PBEsol gives ScFe<sub>4</sub>P<sub>2</sub> (001) (P4<sub>2</sub>/mnm) (3.5-Å-thick slab) a ⟨d<sub>NN</sub>⟩ of 2.361 angstrom, a vertical distance between the film's topmost and bottommost nuclei of 2.061 angstrom and a minimum nearest-neighbour distance of 2.310 angstrom. PBEsol gives Co<sub>3</sub>Ga<sub>2</sub>Al<sub>2</sub> (R-3m) an elastic stiffness coefficient c<sub>33</sub> of 303.5 GPa, an elastic stiffness coefficient c<sub>44</sub> of 52.77 GPa, a polycrystalline Poisson's ratio ν (Hill average) of 0.297, a polycrystalline P-wave velocity of 6.135 km/s, a polycrystalline shear wave velocity of 3.298 km/s and a θ<sub>D</sub> from the mean sound velocity of 470.9 K.